Simulation summary

| Formula | System | Theory | Remark | Result |
|---|---|---|---|---|
| interstitial H near the interface of nitrided SiO2 on Si0.75Ge0.25(110) strained to Si | 0.5 Å into the amorphous SiO2 from interface 1, bonded to 1 N at charge +1, bonded to 1 Si at charge -1, Fermi level at the VBM of Si0.75Ge0.25, against H2 molecules | HISS | one site in one model; not checked against measurements | formation energy (charge +1) -0.32 eV; formation energy (charge -1) 2.19 eV |
| NH2 adsorbed on a Ru(0001) slab already carrying 3.1 Me-amd per nm² | 1.59 nm² cell, Me-amd: N,N'-dimethylacetamidinate | r2SCAN+rVV10//rev-vdW-DF2 | the same calculation in rev-vdW-DF2 missed its lab check on clean surfaces | formation energy (against NH3(g) and H2(g)) -0.50 eV |
| OH adsorbed on Mo(321) precovered with 1.8 acac per nm² | 1.67 nm² cell, acac: acetylacetonate | r2SCAN+rVV10//rev-vdW-DF2 | the same calculation in rev-vdW-DF2 missed its lab check on clean surfaces; the layer has a lower arrangement that the search missed | formation energy (against H2O(g) and H2(g)) -1.98 eV |
| CF2C(O)CC(CF)O adsorbed on η2-CuAl(001) terminated by Al and Cu (axes b < c < a) | - | rev-vdW-DF2 | this method missed its lab check; some starts fell apart, so it may be short-lived | formation energy (against H2O(g), CH4(g), HF(g) and H2(g)) 8.62 eV |
| an As vacancy near the interface of Al2O3 on Ga-terminated GaAs(001) | 1.7 Å into the GaAs from interface 1, the upper cation-terminated (001) face of GaAs against Al2O3, at a site bonded to 4 Ga, Fermi level at the VBM of GaAs, against grey As | hybrid DFT (HSE06) | one site in one model; the defect moves or rebonds away from this site; includes a wider rearrangement of the stack; not converged with the cell's size; not checked against measurements | formation energy (charge +3) 2.74 eV; formation energy (charge +2) 2.31 eV |
| CHCHC(CC)CC on the Al/Ru-terminated (110) surface of RuAl | - | optB88-vdW//rev-vdW-DF2 | the same calculation in rev-vdW-DF2 missed its lab check | formation energy (against CH4(g) and H2(g)) 9.70 eV |
| near-interface oxygen vacancy in the Al2O3/In-terminated InP(001) stack | 0.7 Å into the amorphous Al2O3 from interface 2, the lower cation-terminated (001) face of InP against Al2O3, at a site bonded to 2 Al + 1 In, Fermi level at the VBM of InP, against O2 molecules | hybrid DFT (HSE06) | one site in one model; not checked against measurements | formation energy (charge +1) 4.80 eV; formation energy (charge 0) 4.83 eV |
| cyclo[CCH2CH2CHCHCH2CH2CH] on N-precovered Ir(111) (3.9 N per nm²) | 1.03 nm² cell | r2SCAN+rVV10//rev-vdW-DF2 | the same calculation in rev-vdW-DF2 missed its lab check on clean surfaces; the layer rearranges into a higher form than its reference, and a lower one may exist | formation energy (against CH4(g) and H2(g)) 7.44 eV; change in adsorption energy from the clean surface (positive if weaker) 0.62 eV |
| CCHCHCHCO adsorbed on the Rh (100) facet | - | r2SCAN+rVV10//rev-vdW-DF2 | the same calculation in rev-vdW-DF2 missed its lab check | formation energy (against CH4(g), H2O(g) and H2(g)) 5.14 eV |
| MoO* on Si-terminated Mo3Si(110) precovered with 14.8 Si*/nm² | 1.35 nm² cell | r2SCAN+rVV10//rev-vdW-DF2 | the same calculation in rev-vdW-DF2 missed its lab check on clean surfaces; the surface itself rearranges; an adsorbed state may be short-lived; the layer has a lower arrangement that the search missed | formation energy (against Mo(s), H2O(g) and H2(g)) -0.48 eV; change in adsorption energy from the clean surface (positive if weaker) -0.49 eV |
| CH3CH2CHC adsorbate on Ni2Al3(10-11), Al-terminated | - | r2SCAN+rVV10//rev-vdW-DF2 | the same calculation in rev-vdW-DF2 missed its lab check | formation energy (against CH4(g) and H2(g)) 3.07 eV |
| SiH3 adsorbed on Si-terminated MnP-type RhSi(011) (axes b < a < c) precovered with 4.4 PF3 per nm² | 1.58 nm² cell | rev-vdW-DF2 | this method missed its lab check on clean surfaces | formation energy (against SiH4(g) and H2(g)) -0.41 eV |
| Zn-on-Al substitutional defect near the amorphous Al2O3/amorphous InGa3Zn2O8 heterointerface | 0.7 Å into the amorphous Al2O3 from interface 1, at a site bonded to 6 O, Fermi level at the VBM of amorphous InGa3Zn2O8, against hcp Zn and fcc Al | HISS | one site in one model; a hybrid's energy for a metal is a doubtful reference; not checked against measurements | formation energy (charge 0) 6.67 eV; formation energy (charge -1) 7.59 eV |
| SiH3 adsorbed on Si-terminated IrSi(011) (axes b < a < c) precovered with 5.1 F per nm² | 1.57 nm² cell | optB88-vdW//rev-vdW-DF2 | the same calculation in rev-vdW-DF2 missed its lab check on clean surfaces | formation energy (against SiH4(g) and H2(g)) -1.48 eV |
| Hf(cyclo[C(CH2)CHCHCHCH])(MeCp) adsorbed on Hf/N-terminated HfN(100) | - | rev-vdW-DF2 | this method missed its lab check; an adsorbate's ring lies on the surface, and has nearly left its metal | formation energy (against Hf(s), CH4(g) and H2(g)) 9.46 eV |
| Si on Ga's site near the interface of amorphous SiO2 on amorphous InGaZnO4 | 3.7 Å into the amorphous InGaZnO4 from interface 2, at a site bonded to 5 O, Fermi level at the VBM of amorphous InGaZnO4, against Si and α-Ga | HISS | one site in one model; a hybrid's energy for a metal is a doubtful reference; not checked against measurements | formation energy (charge +1) -6.37 eV |